Computed values

compound; space group; case; theory; electron effective mass [m0]
calcium indium iodide (CaInI3); #160; -; LDA; 0.72
Li3AuI4; Amm2; on the lattice of Li3AgI4; PBEsol+U; 0.24
C10H4N4S4; #14; under 2 GPa; rVV10; 2.74
GaAlS2; I4/mcm; -; r2SCAN; 0.28